Simulation summary

Formula  Symmetry  Functional  Remark  Result
BaPt5Au7  Imm2, no. 44  r2SCAN  -  N_5d(EF) of Ba in states/(eV·Ba atom) 0.14; N_5d(EF) of Pt in states/(eV·Pt atom) 0.64; N_5d(EF) of Au in states/(eV·Au atom) 0.13
Ruddlesden-Popper barium orthoplumbate  -  r2SCAN shifted to the HSE06 gap  -  refractive index n (λ → ∞) 2.09; ε_inf 4.36; refractive index at a wavelength of 589 nm 2.17; Δn(λ → ∞) 0.084; Δn(589 nm) 0.102; lowest photon energy with direct absorption coefficient α_dir ≥ 1 μm⁻¹ 3.13 eV
Ni3Pt  P63/mmc  r2SCAN  -  bare plasma frequency ωpl 5.67 eV; root-mean-square Fermi velocity 4.17 ×10⁵ m/s; λ × ρ0 8.69 ×10⁻¹⁶ Ω m²; lowest plasma frequency ωp 5.66 eV; plasma frequency along the direction where it is highest 5.67 eV; product of resistivity and electron mean free path along the most favourable axis 8.62 ×10⁻¹⁶ Ω m²
Li3TcH6  Pnnm, no. 58  HSE06  -  calculated VBM–CBM gap 0.0 eV
SrB2Br8  C2/c, no. 15  HSE06  -  calculated VBM–CBM gap 5.5 eV
Ni3CoSe2S2  Cmm2, no. 35  HSE06  -  calculated VBM–CBM gap 0.0 eV
YNiCuSi2  I-4m2, no. 119  r2SCAN  -  elastic shear modulus 77.5 GPa; Young modulus 196 GPa; transverse contraction ratio 0.26; ρ 5.86 g/cm3; modulus of hydrostatic compression 137 GPa; universal elastic anisotropy index 0.20
Au2SbSe  Cm, no. 8  r2SCAN  -  Vzz at the Sb nucleus 25.4 ×10²¹ V/m²; asymmetry parameter η of the Sb EFG tensor 0.29; absolute value of the nuclear quadrupole coupling constant of antimony 334 MHz; highest-frequency Sb NQR line 98.6 MHz; Vzz at the Se nucleus 10.3 ×10²¹ V/m²; asymmetry parameter η of the Se EFG tensor 0.68
Heusler Fe2VAl  -  r2SCAN  -  Fe–Al nearest-neighbor distance 2.45 Å; Fe–V nearest-neighbor distance 2.45 Å
CaSc2Se4  Cmcm, no. 63  r2SCAN  -  Vzz at the Ca nucleus 2.59 ×10²¹ V/m²; asymmetry parameter η of the Ca EFG tensor 0.30; absolute value of the nuclear quadrupole coupling constant of calcium 2.56 MHz; highest-frequency Ca NQR line 0.543 MHz; Vzz at the Sc nucleus -1.89 ×10²¹ V/m²; asymmetry parameter η of the Sc EFG tensor 0.25
Sc4AgAl12  Im-3m, no. 229  r2SCAN  metallic, and in good metals electrons carry most of the heat  bulk/shear modulus ratio 1.61; longitudinal sound velocity 7.02 km/s; vt 4.09 km/s; average sound velocity 4.54 km/s; Debye temperature (ΘD) 520 K; minimum lattice thermal conductivity κ_min 1.3 W m⁻¹ K⁻¹
Gd2YTaO7  Cmcm  r2SCAN  -  modulus of the Gd atomic spin moment with SO coupling 6.80 μ_B